{"compound": "tetragonal InAl2P3", "space_group": "#119", "method": "DD-r²SCANH", "computed band gap [eV]": 2.4}
{"compound": "rhombohedral Mn3Mg2STe4", "space_group": "#160", "method": "AK13", "remark": "not the ground state", "largest spin moment on one atom [μB]": 4.590}
{"compound": "cubic CuAg3", "space_group": "#221", "method": "PET-OMAD-S (machine-learned potential)", "shear modulus (Hill average) [GPa]": 39.71, "Young's modulus (Hill average) [GPa]": 107.6, "elastic constant C11 [GPa]": 154.2, "elastic constant C12 [GPa]": 108.2, "elastic constant C44 [GPa]": 57.25, "Poisson's ratio (Hill average)": 0.355}
{"compound": "orthorhombic GeSiO4", "space_group": "#65", "system": "at a pressure of 3 GPa", "method": "B1WC", "computed smallest direct gap [eV]": 5.068}
{"compound": "rhombohedral CaReF6", "space_group": "#148", "system": "biaxially strained by -2% in the (11-20) plane", "method": "HSE06", "volume [Å³/atom]": 18}
{"compound": "rhombohedral La2SnN", "space_group": "#166", "method": "SevenNet-l3i5 (machine-learned potential)", "shear modulus (Hill average) [GPa]": 28.65, "Young's modulus (Hill average) [GPa]": 76.63, "elastic constant C11 [GPa]": 100.6, "elastic constant C12 [GPa]": 57.54, "elastic constant C13 [GPa]": 65.27, "elastic constant C33 [GPa]": 144.3}
{"compound": "trigonal Pb2GeSSe5", "space_group": "#156", "method": "LDA", "formation energy [eV/atom]": -0.1}
{"compound": "orthorhombic Ru4Al3Ge", "space_group": "#47", "method": "LDA+SOC", "density of states within about 0.2 eV of the Fermi level [states/eV per atom]": 0.682}